Within r2SCAN with HSE06 band edges, TiAl on BAs(001) (remark: this method failed a lab check: a barrier's change between two contacts on one III–V crystal; this method failed a lab check: a barrier's change between two nitrides or other such compounds on Si or Ge) is found to have an Ec − EF at the interface of 1.12 eV and an EF − Ev at the interface of 0.64 eV.